SrGa₂Te₄ (strontium gallium telluride) (No. 66); ensemble Monte Carlo (on r2SCAN's valleys corrected by HSE06); mean velocity of electrons over their first 50 nm at 20 kV/cm: 0.56 10⁷ cm/s; drift velocity of electrons at 20 kV/cm: 0.692 10⁷ cm/s
monoclinic Ga₂O₃, bands: hse06, direction: fastest, kelvin: 300, field: 20, length: 50, mass: 0.4, deformation: 0.66; ensemble Monte Carlo (on r2SCAN's valleys corrected by HSE06, with an input set by hand) (remark: with an input chosen by hand); mean velocity of electrons over their first 50 nm at 20 kV/cm: 0.23 10⁷ cm/s; electron mobility along the field by Monte Carlo: 140 cm²/(V s)